DFT-r2SCAN gives Au1 In1 Pd3(100) [#63] (4.6 Å slab) a WF of 4.98 eV.
AM05 gives a neutral aluminum antisite on the silicon site in Al1 Rh1 Ru1 Si1 [#216] (32 atoms/cell) an electronic density of states near the Fermi level (within about 0.4 eV) of 0.279 states/eV per atom.
DFT-r2SCAN predicts that a neutral missing zinc atom (site 1 of 3) in Ag1 Ba2 Ge3 Zn4 [#115] (40 atoms/cell) has an electronic density of states near the Fermi level (within about 0.4 eV) of 0.358 states/eV per atom.
DFT-PBEsol gives the (010) surface of PbCd2Se3 [C2/c] (18.5 Å film) an electron affinity χ of 4.27 eV.
BEEF-vdW gives Cu2 Ni1 Pd4 [#12] a net magnetization of 0.20 μB/atom.
PBEsol0 predicts that Ir substituting for Co in CoCl3 [C2/m] (1 in 8) has a computed largest eigenvalue gap in the neighborhood of the Fermi level of 3.237 eV and a computed ε(lowest unoccupied) − ε(highest occupied) of 3.237 eV.
BEEF-vdW gives a neutral missing gold atom in Au2 Mg3 Zn1 [#123] (24-atom supercell, referenced to the pure elements) a defect formation enthalpy ΔHf of 1.35 eV.
DFT-PBEsol gives Al3 Fe4 Mn1(110) [#123] (7.9 Å slab) a computed bandgap of 0.00 eV.
DFT-HSE06 gives a neutral missing niobium atom (site 4 of 4) in Nb2 P3 Ta1 [#8] (48 atoms/cell) a computed ε(lowest unoccupied) − ε(highest occupied) of 0.000 eV.
DFT-HSE06 predicts that a neutral Hf vacancy (site 2 of 2) in Hf2InN [R3m] (28-atom cell) has an electronic density of states near the Fermi level (within about 0.4 eV) of 0.291 states/eV per atom.
DFT-PBEsol gives Ru substituting for Cu in ilmenite-type CuVO3 [R-3] (1 in 8) a M_tot per cell of 1 μ_B and a maximum site-projected spin moment of 0.161 μ_B.
DFT-PBEsol gives Al1 Fe1 Mn1 Mo1 V1(11-20) [#160] (8.1 Å slab) a WF of 4.84 eV.
DFT-PBEsol gives Sr2ScIr4Ge3 [P-4m2] an electronic density of states near the Fermi level (within about 0.4 eV) of 0.465 states/eV per atom.
r2SCAN+rVV10 predicts that Ni substituting for Pt in Mg5Rh2Pt [Pbam] (1 in 4) has an electronic density of states near the Fermi level (within about 0.4 eV) of 0.378 states/eV per atom.
PET-OMAD-S+D3(BJ) (machine-learned potential) gives ScSbSe3 [P21/m] a ΔHf of -0.95 eV atom⁻¹.
DFT-PBEsol gives Al3GaTeSeS2 [Pm] a compression modulus of 36 GPa.
DFT-r2SCAN predicts that Ti2Ru4Ni2AlSi3 [I4mm] has a ΔHf of -0.65 eV atom⁻¹.
PET-MAD-S 1.6 (machine-learned potential) gives the (100) surface of Ru3Al2B2 [Cmmm] (7.6 Å film) a surface energy γ of 2.70 J m-2.
r2SCAN+SOC predicts that Cu5 Hf1 Sc4(101) [#123] (9.4 Å slab) has a computed bandgap of 0.00 eV.
DFT-HSE06 predicts that a neutral missing nitrogen atom (site 1 of 8) in Al3 Ga3 In2 N8 [#8] (32 atoms/cell) (remark: doubtful: a missing or small moment may come from starting with too little spin, or none) has a computed largest eigenvalue gap in the neighborhood of the Fermi level of 1.904 eV and a computed ε(lowest unoccupied) − ε(highest occupied) of 0.000 eV.
DFT-HSE06 gives a thin (100)-oriented layer of Al1 Ga3 Zr3 (ca. 10 Å thick, in the ordered crystal's own setting, outermost Al sites occupied by In) an electronic density of states near the Fermi level (within about 0.2 eV) of 0.320 states/eV per atom.
DFT-HSE06 gives the (100) surface of Ca2Ag [I4/mmm] (5.5 Å film) (remark: doubtful) an electronic density of states near the Fermi level (within about 0.2 eV) of 0.698 states/eV per atom.
DFT-PBEsol gives Fe2 Ni5(110) [#15] (8.0 Å slab) an electronic density of states near the Fermi level (within about 0.2 eV) of 1.014 states/eV per atom, a spin polarization around the Fermi energy of -64.97 % and a maximum site-projected spin moment of 2.857 μ_B.
DFT-r2SCAN gives K1 Mn1 Sb1(100) [#129] (9.1 Å slab) (remark: not the ground state) an electronic density of states near the Fermi level (within about 0.2 eV) of 0.511 states/eV per atom, a spin polarization around the Fermi energy of -31.58 % and a maximum site-projected spin moment of 4.146 μ_B.